DFT results

As dangling bond (backed by one As, one Ga and one In) with added F near the interface of Al2O3 on As-terminated In0.5Ga0.5As(001), 0.9 Å deep in In₀.₅Ga₀.₅As, interface 1, top As-terminated In₀.₅Ga₀.₅As(001)/Al₂O₃ interface / HISS (remark: one site in one model; a lower structure may be missing; the passivant doesn't stay bonded at the defect; the defect moves or rebonds away from this site; the same calculation in HSE06 missed its lab check) / transition level above valence band of In0.5Ga0.5As (-1/-2) 0.52 eV